According to LAK on r2SCAN geometries, an O atom (bonded to 1 In, 1 Ga and 1 Zn at 1.83 to 2.07 Å) (the higher in coupling of 2 such) in amorphous InGaZnO4 (cooled at 270 K/ps) (defect-free, quenched sample 1) (remark: such values missed their lab check; a learned potential made the glass; the sign means little, as η is near 1) has a C_Q(¹⁷O) of 4.40 MHz.